PBEsol gives lead telluride (Pb8Te) [#139] a minimum optical phonon frequency ω_min at the Γ point (imaginary modes negative) of 30.32 cm^-1.
MACE-MPA-0 (machine-learned potential) gives intermetallic Ti5NbCo6 [#71] a minimum optical phonon frequency ω_min at the Γ point (imaginary modes negative) of 90.22 cm^-1.
PET-MAD-S 1.6+D3(BJ) (machine-learned potential) gives PoHgSe2 [#12] a minimum optical phonon frequency ω_min at the Γ point (imaginary modes negative) of 43.76 cm^-1.
r2SCAN gives intermetallic V2FeGa [#40] a minimum optical phonon frequency ω_min at the Γ point (imaginary modes negative) of 140.9 cm^-1.
Stillinger-Weber (force field) gives Cd3Zn2S2Se3 [#160] a minimum optical phonon frequency ω_min at the Γ point (imaginary modes negative) of 42.31 cm^-1.
PET-OMat-S (machine-learned potential) predicts that tungsten telluride (W3Te4) [#148] has a minimum optical phonon frequency ω_min at the Γ point (imaginary modes negative) of 60.64 cm^-1.
PBEsol predicts that Mg5Pt2 [C2/c] has a minimum optical phonon frequency ω_min at the Γ point (imaginary modes negative) of 49.31 cm^-1.
PBEsol gives Pd3CuGa2 [Ibam] a minimum optical phonon frequency ω_min at the Γ point (imaginary modes negative) of 36.91 cm^-1.
PET-MAD-S 1.6 (machine-learned potential) predicts that intermetallic PdGa3Sn [#11] has a minimum optical phonon frequency ω_min at the Γ point (imaginary modes negative) of 35.86 cm^-1.
PBEsol predicts that HfTi4C2N3 [#107] has a minimum optical phonon frequency ω_min at the Γ point (imaginary modes negative) of 121.1 cm^-1.
PET-OMat-S (machine-learned potential) predicts that Ba2TiS3Se [#71] has a minimum optical phonon frequency ω_min at the Γ point (imaginary modes negative) of -138.7 cm^-1.
PBEsol predicts that intermetallic Fe3Pd5 [#123] has a minimum optical phonon frequency ω_min at the Γ point (imaginary modes negative) of 66.70 cm^-1.
PBEsol gives Pb2Sn4S3Se3 [#10] a minimum optical phonon frequency ω_min at the Γ point (imaginary modes negative) of 30.17 cm^-1.
PET-OMAD-S (machine-learned potential) predicts that intermetallic TaAu5 [#189] has a minimum optical phonon frequency ω_min at the Γ point (imaginary modes negative) of 60.93 cm^-1.
rVV10 gives InSbTe2 [#11] a minimum optical phonon frequency ω_min at the Γ point (imaginary modes negative) of 14.02 cm^-1.
EAM (force field) gives intermetallic Ag5Cu4 [#139] a minimum optical phonon frequency ω_min at the Γ point (imaginary modes negative) of 47.03 cm^-1.